tetragonal Cu2 La1 Si2 (I4/mmm, No. 139), +4.5% uniaxial strain along [110], other dimensions held | r2SCAN (remark: doubtful) | energy relative to the unstrained cell 17.56 meV/atom
trigonal Hg2 O9 V2 Zn2 (P-3c1, No. 165) | PBE+U | volume 13.5 Å³/atom